With B3LYP-D4/C-PCM, we obtain for Zr(OH)F2-OZr(OH)3(aq) (reactant state, dash marks the bond to be attacked) a Zr–O distance to the leaving group of 1.943 Å. Calculations on the second reaction intermediate of Zr-O bond breaking in the wet etching of ZrO2 by aqueous HF2⁻ (cluster model Zr(OH)F2-OZr(OH)3) (3 further explicit waters, etchant at 1 mol/L, a path on which the metal first binds the new group; at this point: with the bond whole and a new group other than water on the metal) with B3LYP-D4/C-PCM yield a Zr–O distance to the leaving group of 2.172 Å.